BSG dielectric containing four boron atoms per 15 silicon atoms (represented by Si30B8O72), one N2 molecule, at one cell's bottleneck, in a ring of 9 Si, 1 B and 10 O atoms, centred 1.98 Å from the nearest atom of the undisturbed glass, closest contact N to B 2.50 Å; PBE0-D3(BJ) on r²SCAN+rVV10 geometries (remark: not checked against measurements; the glass is a bond-switching model); E_TS − E_gas for permeation (TS: highest point of the easiest path through the glass, gas: free-gas reference state): 0.76 eV; migration barrier from the lowest-energy site to the highest saddle point on the most favorable path through the glass: 1.08 eV
TiSi2O6 (amorphous), one He atom, at one cell's bottleneck, in a ring of 3 Ti, 3 Si and 6 O atoms, centred 2.26 Å from the nearest atom of the undisturbed glass, closest contact He to O 2.40 Å; r²SCAN on r²SCAN+rVV10 geometries (remark: not checked against measurements; a learned potential made the glass); E_TS − E_gas for permeation (TS: highest point of the easiest path through the glass, gas: free-gas reference state): 0.30 eV
Y2Si2O7 (amorphous), one triplet O2 molecule, at one cell's bottleneck, in a ring of 2 Y, 4 Si and 6 O atoms, centred 1.34 Å from the nearest atom of the undisturbed glass, closest contact O to O 2.39 Å; PBE0-D3(BJ) on r²SCAN+rVV10 geometries (remark: not checked against measurements; a learned potential made the glass; bonds of the glass change; the search can miss sites where the gas takes an electron or reacts; a lower path may be missing); E_TS − E_gas for permeation (TS: highest point of the easiest path through the glass, gas: free-gas reference state): 2.64 eV; migration barrier from the lowest-energy site to the highest saddle point on the most favorable path through the glass: 2.21 eV
As2Se3 (amorphous), one N2 molecule; r²SCAN on r²SCAN+rVV10 geometries (remark: not checked against measurements; a learned potential made the glass; in some cells one of the path's saddles is unconfirmed, so the barrier may be too low, or a lower path may be missing, or the top is approximate, as no saddle converged, or what the saddle joins is unconfirmed, or the barrier is only a lower bound for its path); median permeation activation energy E_P (5 cells, maximum along the most favorable pathway through the glass, measured from the free gas): 1.21 eV; median diffusion barrier over 5 cells (highest point on the lowest-barrier path through the glass, relative to the lowest-energy site): 1.02 eV
GeSe2 (amorphous), one HF molecule, at one cell's bottleneck, in a ring of 10 Ge and 10 Se atoms, centred 2.55 Å from the nearest atom of the undisturbed glass, closest contact H to Se 2.11 Å; PBE0-D3(BJ) on r²SCAN+rVV10 geometries (remark: not checked against measurements; a learned potential made the glass); E_TS − E_gas for permeation (TS: highest point of the easiest path through the glass, gas: free-gas reference state): 0.04 eV; migration barrier from the lowest-energy site to the highest saddle point on the most favorable path through the glass: 0.42 eV
SnO2 (amorphous), one N2 molecule, at one cell's bottleneck, in a ring of 5 Sn and 5 O atoms, centred 1.75 Å from the nearest atom of the undisturbed glass, closest contact N to O 2.25 Å; PBE0-D3(BJ) on r²SCAN+rVV10 geometries (remark: not checked against measurements; a learned potential made the glass; bonds of the glass change; for the intact gas, which may also react with the glass); E_TS − E_gas for permeation (TS: highest point of the easiest path through the glass, gas: free-gas reference state): 5.19 eV; migration barrier from the lowest-energy site to the highest saddle point on the most favorable path through the glass: 3.77 eV
methyl-terminated OSG (SiCOH) with Me/Si = 1.0 (Si22C22O33H66 cell), one Cl2 molecule, at the bottleneck of one simulation cell, centered 2.22 Å from the nearest atom of the unperturbed glass, shortest guest–host contact Cl···H 2.73 Å; r²SCAN+rVV10 (remark: not checked against measurements; the glass is a bond-switching model; for the intact gas, which may also react with the glass; what the saddle joins is unconfirmed; the barrier is only a lower bound for its path; a lower path may be missing); E_TS − E_gas for permeation (TS: highest point of the easiest path through the glass, gas: free-gas reference state): 0.06 eV; migration barrier from the lowest-energy site to the highest saddle point on the most favorable path through the glass: 0.43 eV; zero-point energy (ZPE) correction to the energy barrier for permeation: 0.02 eV
amorphous GeS2, one Kr atom, at one cell's bottleneck, centred 1.94 Å from the nearest atom of the undisturbed glass, closest contact Kr to S 3.22 Å; r²SCAN on r²SCAN+rVV10 geometries (remark: not checked against measurements; a learned potential made the glass); E_TS − E_gas for permeation (TS: highest point of the easiest path through the glass, gas: free-gas reference state): 1.25 eV; migration barrier from the lowest-energy site to the highest saddle point on the most favorable path through the glass: 1.17 eV
MgAl2O4 (amorphous), one H2 molecule, at one cell's bottleneck, in a ring of 4 Al, 1 Mg and 5 O atoms, centred 1.55 Å from the nearest atom of the undisturbed glass, closest contact H to O 1.89 Å; r²SCAN+rVV10 (remark: not checked against measurements; a learned potential made the glass); E_TS − E_gas for permeation (TS: highest point of the easiest path through the glass, gas: free-gas reference state): 1.84 eV; migration barrier from the lowest-energy site to the highest saddle point on the most favorable path through the glass: 1.88 eV; zero-point energy (ZPE) correction to the energy barrier for permeation: 0.17 eV
amorphous HfAl2O5, one N2 molecule; r²SCAN on r²SCAN+rVV10 geometries (remark: not checked against measurements; a learned potential made the glass; for the intact gas, which may also react with the glass; in some cells the gas is partly an ion, which semilocal DFT favours, or one of the path's saddles is unconfirmed, so the barrier may be too low, or a lower path may be missing, or the gas reacts beyond the saddle); median permeation activation energy E_P (5 cells, maximum along the most favorable pathway through the glass, measured from the free gas): 4.97 eV
WO3 (amorphous), one Ar atom; r²SCAN on r²SCAN+rVV10 geometries (remark: not checked against measurements; a learned potential made the glass; its cells are open ones, with large voids; in some cells one of the path's saddles is unconfirmed, so the barrier may be too low, or a lower path may be missing, or the top is approximate, as no saddle converged); median permeation activation energy E_P (3 cells, maximum along the most favorable pathway through the glass, measured from the free gas): 0.04 eV
Si-rich hydrogenated amorphous silicon nitride (a-SiN:H, 13 at.% H, Si52N56H16 supercell), one He atom, at one cell's bottleneck, in a ring of 6 Si and 6 N atoms, centred 1.89 Å from the nearest atom of the undisturbed glass, closest contact He to N 2.14 Å; r²SCAN on r²SCAN+rVV10 geometries (remark: not checked against measurements; the glass is a bond-switching model); E_TS − E_gas for permeation (TS: highest point of the easiest path through the glass, gas: free-gas reference state): 1.33 eV; migration barrier from the lowest-energy site to the highest saddle point on the most favorable path through the glass: 1.23 eV
hydrogenated amorphous SiC with 42 atomic percent hydrogen (simulated as Si40C44H60), one CH4 molecule, at one cell's bottleneck, in a ring of 9 Si and 9 C atoms, centred 1.29 Å from the nearest atom of the undisturbed glass, closest contact H to H 1.69 Å; rev-vdW-DF2 on r²SCAN+rVV10 geometries (remark: not checked against measurements; the glass is a bond-switching model); E_TS − E_gas for permeation (TS: highest point of the easiest path through the glass, gas: free-gas reference state): 2.71 eV; migration barrier from the lowest-energy site to the highest saddle point on the most favorable path through the glass: 2.53 eV
Zr2Al2O7 (amorphous), one N2 molecule, at one cell's bottleneck, in a ring of 3 Al, 2 Zr and 5 O atoms, centred 0.52 Å from the nearest atom of the undisturbed glass, closest contact N to O 2.16 Å; r²SCAN on r²SCAN+rVV10 geometries (remark: not checked against measurements; a learned potential made the glass; bonds of the glass change; for the intact gas, which may also react with the glass); E_TS − E_gas for permeation (TS: highest point of the easiest path through the glass, gas: free-gas reference state): 4.55 eV; migration barrier from the lowest-energy site to the highest saddle point on the most favorable path through the glass: 3.30 eV
ZrSiO4 (amorphous), one H2O molecule, at one cell's bottleneck, in a ring of 4 Zr, 3 Si and 7 O atoms, centred 2.29 Å from the nearest atom of the undisturbed glass, closest contact H to O 1.90 Å; PBE0-D3(BJ) on r²SCAN+rVV10 geometries (remark: not checked against measurements; a learned potential made the glass; for the intact gas, which may also react with the glass); E_TS − E_gas for permeation (TS: highest point of the easiest path through the glass, gas: free-gas reference state): -0.15 eV; migration barrier from the lowest-energy site to the highest saddle point on the most favorable path through the glass: 1.09 eV
Ga2O3 (amorphous), one N2 molecule, at one cell's bottleneck, in a ring of 5 Ga and 5 O atoms, centred 1.44 Å from the nearest atom of the undisturbed glass, closest contact N to Ga 2.26 Å; PBE0-D3(BJ) on r²SCAN+rVV10 geometries (remark: not checked against measurements; a learned potential made the glass; bonds of the glass change; for the intact gas, which may also react with the glass; a lower path may be missing); E_TS − E_gas for permeation (TS: highest point of the easiest path through the glass, gas: free-gas reference state): 3.97 eV; migration barrier from the lowest-energy site to the highest saddle point on the most favorable path through the glass: 2.96 eV